Simulation summary

HfAuSi (space group Pnma) | DFT (r2SCAN) | field gradient Vzz (Au) 11.1 ×10²¹ V/m² | field gradient's asymmetry (Au) 0.41
VFeIr<sub>2</sub> (space group P4/mmm) | DFT (r2SCAN) | field gradient Vzz (Ir) 10.6 ×10²¹ V/m² | field gradient's asymmetry (Ir) 0.38 | quadrupole coupling size (Ir) 210 MHz | highest NQR line (Ir) 107 MHz